DFT results

tetragonal Mn3Fe4Co [I4/mmm, tetragonal]
functional: r2SCAN
remark: the magnetic order is undecided
net spin moment: 0.72 μB per atom